First-principles data

Crystal; Symmetry; Case; Theory; Theoretical E_g [eV]
terbium thallium sulfide TbTlS₂; No. 166; -; HSE06 hybrid DFT; 2.00
intermetallic TiRu₂Ga; No. 225; using the TiCo₂Ga cell parameters; r2SCAN meta-GGA; 0.00
COTe; No. 160; uniaxial [112̄0] strain of +2%; SCAN0; 4.86
AuAlTeSe; No. 99; pressure: 8 GPa; r2SCAN meta-GGA; 0.00